Calculated properties

compound; symmetry; method; formation energy calculated with a machine-learned force field (MLFF) [eV per atom]; MLIP energy relative to the mixture of competing phases of other compositions [meV atom⁻¹]; residual pressure from a machine-learned potential at the DFT-optimized cell [GPa]
Sr3Ag4Ga4; Immm; the learned potential PET-OMATPES (at r²SCAN's structures); -0.364; 56; -0.3